Computed values

[r2SCAN on HSE06 geometries] α-quartz silicon dioxide, sulfur-for-oxygen substitution (SO), charge +1, spin 1/2, about C1 symmetry, nucleus: O with 2 Si at 1.58 to 1.63 Å, 3.01 Å from the atom with the most spin (remark: in a test radical the isotropic part was over 25% off the all-electron value): Fermi contact hyperfine coupling a_iso of ¹⁷O = -3.93 MHz, axial component of the ¹⁷O hyperfine tensor, (A∥ − A_iso)/2 = -6.54 MHz
[HSE06] corundum (aluminum oxide), pair made of a silicon-for-aluminum substitution and an oxygen vacancy (SiAl–VO), charge -2, spin 1/2, about C1 symmetry, nucleus: O with 4 Al at 1.84 to 2.16 Å, 3.29 Å from the atom with the most spin: Fermi contact hyperfine coupling a_iso of ¹⁷O = -29.2 MHz, axial component of the ¹⁷O hyperfine tensor, (A∥ − A_iso)/2 = -2.76 MHz, ¹⁷O C_Q = 2.29 MHz, nuclear quadrupole coupling asymmetry η = 0.37, spin-up minus spin-down electron count in the atom's Voronoi cell = 0.027 electrons, s contribution to the site's PAW-sphere spin magnetisation = 0.003 electrons
[r2SCAN on HSE06 geometries] wurtzite zinc(II) oxide in P63mc, ruthenium-for-zinc substitution (RuZn), charge +3, spin 1/2, about Cs symmetry, nucleus: O with 1 Ru at 1.77 Å and 2 Zn at 2.17 Å, 1.77 Å from the atom with the most spin (remark: in a test radical the isotropic part was over 25% off the all-electron value): Fermi contact hyperfine coupling a_iso of ¹⁷O = -20.1 MHz, axial component of the ¹⁷O hyperfine tensor, (A∥ − A_iso)/2 = -25.9 MHz
[r2SCAN on HSE06 geometries] cubic yttria in Ia-3, hydrogen interstitial (H(i)), charge 0, spin 1/2, about C3 symmetry, nucleus: O with 4 Y at 2.26 to 2.32 Å and 1 H at 2.44 Å, 2.44 Å from the atom with the most spin, mean of 3 alike (remark: this charge is never the stable one; in a test radical the isotropic part was over 25% off the all-electron value): Fermi contact hyperfine coupling a_iso of ¹⁷O = -22.2 MHz, axial component of the ¹⁷O hyperfine tensor, (A∥ − A_iso)/2 = -13.0 MHz
[DD-PBE0 on HSE06 geometries] InGaZnO4 in P2/m, Sn on In's site next to a vacancy of Zn, Ga and Zn ordered in rows, charge 0, spin 1/2, on the In site with 6 O at a mean 2.19 Å, about C1 symmetry, nucleus: O with 2 Ga at 1.87 to 2.17 Å and 2 Zn at 2.00 to 2.02 Å, 2.53 Å from the atom with the most spin (remark: this charge is never the stable one): Fermi contact hyperfine coupling a_iso of ¹⁷O = -12.5 MHz, axial component of the ¹⁷O hyperfine tensor, (A∥ − A_iso)/2 = -13.9 MHz, ¹⁷O C_Q = -2.80 MHz, spin-up minus spin-down electron count in the atom's Voronoi cell = 0.076 electrons
[DD-PBE0 on HSE06 geometries] monoclinic hafnia, pair made of a carbon-for-oxygen substitution and a nitrogen-for-oxygen substitution (CO–NO), charge +2, spin 1/2, on the O site with 3 Hf at a mean 2.08 Å and the O site with 3 Hf at a mean 2.08 Å, about C1 symmetry, nucleus: O with 4 Hf at 2.11 to 2.32 Å, 3.52 Å from the atom with the most spin: Fermi contact hyperfine coupling a_iso of ¹⁷O = -6.19 MHz, axial component of the ¹⁷O hyperfine tensor, (A∥ − A_iso)/2 = -1.68 MHz, ¹⁷O C_Q = -0.62 MHz, spin-up minus spin-down electron count in the atom's Voronoi cell = 0.011 electrons
[HSE06] sinoite (disilicon dinitride oxide), oxygen divacancy (VO–VO), charge +1, spin 1/2, about Cs symmetry, nucleus: O with 2 Si at 1.63 to 1.64 Å, 3.61 Å from the atom with the most spin, mean of 2 alike (remark: this charge is never the stable one): Fermi contact hyperfine coupling a_iso of ¹⁷O = -3.36 MHz, axial component of the ¹⁷O hyperfine tensor, (A∥ − A_iso)/2 = -0.36 MHz, ¹⁷O C_Q = -5.60 MHz, nuclear quadrupole coupling asymmetry η = 0.11, spin-up minus spin-down electron count in the atom's Voronoi cell = 0.002 electrons, net p-electron spin within the atom's projector augmented-wave sphere = 0.001 electrons
[DD-PBE0 on HSE06 geometries] monoclinic zirconium dioxide, nitrogen interstitial (N(i)), charge -2, spin 1/2, about C1 symmetry, nucleus: O with 3 Zr at 2.04 to 2.15 Å, 2.51 Å from the atom with the most spin (remark: this charge is never the stable one): Fermi contact hyperfine coupling a_iso of ¹⁷O = -12.0 MHz, axial component of the ¹⁷O hyperfine tensor, (A∥ − A_iso)/2 = -7.42 MHz, spin-up minus spin-down electron count in the atom's Voronoi cell = 0.043 electrons
[DD-PBE0 on HSE06 geometries] alpha-quartz germania in P3121, fluorine-for-oxygen substitution (FO), charge 0, spin 1/2, about C1 symmetry, nucleus: O with 2 Ge at 1.75 Å, 3.33 Å from the atom with the most spin (remark: this charge is never the stable one): Fermi contact hyperfine coupling a_iso of ¹⁷O = -9.82 MHz, axial component of the ¹⁷O hyperfine tensor, (A∥ − A_iso)/2 = -0.78 MHz, ¹⁷O C_Q = -7.70 MHz, spin-up minus spin-down electron count in the atom's Voronoi cell = 0.012 electrons
[r2SCAN on HSE06 geometries] c-indium(III) oxide, nitrogen-for-oxygen substitution (NO), charge +3, spin 1, about C1 symmetry, nucleus: O with 1 N at 1.26 Å and 1 In at 2.37 Å, 1.26 Å from the atom with the most spin (remark: in a test radical the isotropic part was over 25% off the all-electron value): Fermi contact hyperfine coupling a_iso of ¹⁷O = -39.6 MHz, axial component of the ¹⁷O hyperfine tensor, (A∥ − A_iso)/2 = 26.3 MHz
[DD-PBE0 on HSE06 geometries] rutile TiO2 in P42/mnm, Fe on Ti's site, charge +1, spin 3/2, about C2v symmetry, nucleus: O with 1 Fe at 1.85 Å and 2 Ti at 1.98 to 2.07 Å, 1.85 Å from the atom with the most spin, mean of 4 alike (remark: this charge is never the stable one; the ground state is unsure): Fermi contact hyperfine coupling a_iso of ¹⁷O = -3.94 MHz, axial component of the ¹⁷O hyperfine tensor, (A∥ − A_iso)/2 = 5.27 MHz, ¹⁷O C_Q = -5.33 MHz, spin-up minus spin-down electron count in the atom's Voronoi cell = 0.070 electrons
[PBEsol on HSE06 geometries] MgO in Fm-3m, vacancy of O next to a vacancy of O, charge +1, spin 1/2, about D2h symmetry, nucleus: O with 6 Mg at 2.05 to 2.12 Å, 2.09 Å from the atom with the most spin, mean of 4 alike: Fermi contact hyperfine coupling a_iso of ¹⁷O = -5.36 MHz, axial component of the ¹⁷O hyperfine tensor, (A∥ − A_iso)/2 = -1.63 MHz, ¹⁷O C_Q = -0.38 MHz, spin-up minus spin-down electron count in the atom's Voronoi cell = 0.011 electrons
[r2SCAN on HSE06 geometries] hexagonal La2O3 in P-3m1, vacancy of La next to a vacancy of O, charge -2, spin 1/2, on the O site with 4 La at a mean 2.39 Å, about Cs symmetry, nucleus: O with 4 La at 2.34 to 2.42 Å, 2.34 Å from the atom with the most spin, mean of 2 alike (remark: in a test radical the isotropic part was over 25% off the all-electron value): Fermi contact hyperfine coupling a_iso of ¹⁷O = -3.96 MHz, axial component of the ¹⁷O hyperfine tensor, (A∥ − A_iso)/2 = -1.61 MHz
[HSE06] HfZrO4 in Pc, vacancy of Zr, polar orthorhombic phase, Hf and Zr in alternate (001) planes, charge -1, spin 1/2, about C1 symmetry, nucleus: O with 1 O at 1.32 Å, 1 Zr at 2.29 Å and 1 Hf at 2.38 Å, 1.32 Å from the atom with the most spin (remark: the state is in doubt): Fermi contact hyperfine coupling a_iso of ¹⁷O = -38.7 MHz, axial component of the ¹⁷O hyperfine tensor, (A∥ − A_iso)/2 = -60.6 MHz, ¹⁷O C_Q = -14.4 MHz, nuclear quadrupole coupling asymmetry η = 0.73, spin-up minus spin-down electron count in the atom's Voronoi cell = 0.336 electrons, s contribution to the site's PAW-sphere spin magnetisation = 0.007 electrons
[r2SCAN on HSE06 geometries] zircon-type hafnium orthosilicate, oxygen vacancy (VO), charge -3, spin 1/2, about Cs symmetry, nucleus: O with 1 Si at 1.77 Å and 2 Hf at 2.09 to 2.20 Å, 3.76 Å from the atom with the most spin (remark: the state is in doubt; in a test radical the isotropic part was over 25% off the all-electron value): Fermi contact hyperfine coupling a_iso of ¹⁷O = 1.23 MHz, axial component of the ¹⁷O hyperfine tensor, (A∥ − A_iso)/2 = -1.40 MHz
[HSE06] β-Ga2O3 in C2/m, Mg on Ga's site next to a vacancy of O, charge 0, spin 1/2, on the O site with 3 Ga at a mean 1.91 Å and the Ga site with 6 O at a mean 2.00 Å, about C1 symmetry, nucleus: O with 3 Ga at 1.84 to 1.95 Å, 1.85 Å from the atom with the most spin (remark: this charge is never the stable one): Fermi contact hyperfine coupling a_iso of ¹⁷O = -50.9 MHz, axial component of the ¹⁷O hyperfine tensor, (A∥ − A_iso)/2 = -10.5 MHz, ¹⁷O C_Q = 6.70 MHz, nuclear quadrupole coupling asymmetry η = 0.13, spin-up minus spin-down electron count in the atom's Voronoi cell = 0.064 electrons, s contribution to the site's PAW-sphere spin magnetisation = 0.006 electrons